DFT results

| compound | case | functional | remark | result |
|---|---|---|---|---|
| neutral Ne atom interacting with a neutral Ni atom in vacuum | lowest-energy spin-unrestricted solution found | scalar-relativistic ωB97M-V | unlike r2SCAN's | twice the total spin projection (2S_z) at 1.6 Å 0.00 |
| Al-terminated CsCl-type RuAl(100) roughened by 0.5 monolayer of its own atoms on random lattice sites | mean over 2 configurations, 142 Å² surface unit cell | LAK + Boltzmann transport | the same calculation in r2SCAN missed its lab check on pure metals; a wider cell would probably scatter more | 1 - p (0 for a specular surface) 0.442; one surface's contribution to (ρ − ρ0)d in a thick film 3.63 μΩ cm nm |
| bare Ru(0001) | reaction Hf(NMe2)4 → C8H23HfN4* + H* (by C-H scission; Hf(NMe2)4 = tetrakis(dimethylamido)hafnium) at a full inhibitor layer of ethanol (bound by EtOH → C2H5O* + ½ H2; 5.7 per nm²), less one molecule per cell,, 1.57 nm² cell, gas at 10 Pa | transition-state theory on optB88-vdW//r2SCAN+rVV10 | not checked against measurements; an unconfirmed saddle; the inhibitors move aside, over an unknown barrier; with estimated vibrations | Arrhenius activation energy at 250 °C, relative to the adsorbed state 0.49 eV; lg(k/s⁻¹) for the reaction starting from the adsorbed state, 250 °C 3.9; log10 of the reverse rate constant in s⁻¹ at 250 °C 8.4; decadic logarithm of the reaction probability per incident molecule at 250 °C -10.0 |
| amorphous HfO2 with 6.7 OH per 100 Å² of surface | reaction O-H* + HfCl4 → O-HfCl3* + HCl at a full inhibitor layer of benzenethiol (bound by PhSH + OH* → C6H5S* + H2O; 4.2 per nm²), lateral cell area 1.19 nm², under 10 Pa of gas | transition-state theory on HSE06-D3(BJ)//r2SCAN+rVV10 | not checked against measurements; from a constrained structure, not a true saddle; one patch of a glass that a learned potential made; other bonds change too; with estimated vibrations | log10 of the site-normalized net reaction rate in s⁻¹ at 150 °C, with competing channels neglected -15.1; log10 of the site-normalized net reaction rate in s⁻¹ at 250 °C, with competing channels neglected -12.4; log10 of the site-normalized net reaction rate in s⁻¹ at 350 °C, with competing channels neglected -10.6 |
| a 4-atom Ta cluster on α-cristobalite SiO2(101) with 4.9 single silanols per nm² | lowest form found, unreacted with the surface | r2SCAN+rVV10 | this method missed its lab check; may include a change of the surface itself; rests on an intact structure that is metastable against reacting with the surface | energy required to detach a single atom from the cluster onto the bare surface as an isolated adatom 4.99 eV |
| amorphous InGaZnO4 (cooled at 3 K/ps) | In atom (bonded to 6 O at 2.15 to 2.31 Å), defect-free, quenched sample 1 | r2SCAN with semicore states | such values missed their lab check, which had only other elements; a learned potential made the glass; the sign means little, as η is near 1 | ¹¹⁵In quadrupole coupling C_Q (eQV_zz/h) -201 MHz |
| second transition state in the aqueous cleavage of the Si-O bond of Si(OSiH3)3-OH (a cluster model of SiO2) by acid hydrolysis with H3O⁺ | 3 further explicit waters, etchant at 1 mol/L, associative path; at this point: Si-O breaks | ωB97M-V/SMD//B3LYP-D4 | - | WBI of the Si–O bond to the leaving group 0.22; intrinsic atomic orbital (IAO) charge on the Si center 1.92 e; intrinsic atomic orbital (IAO) charge of the departing oxygen -0.72 e |
| beta-Si3N4 | O–C complex (O_i–C_N), charge -1, on the N site with 3 Si at 1.73 to 1.74 Å, atom: C with 1 O at 1.49 Å and 3 Si at 1.84 Å, part of the defect | PBEsol ΔSCF on r2SCAN geometries | such values missed their lab check | C 1s core-level binding energy shift relative to substitutional C on the Si site in charge state 0 -5.62 eV |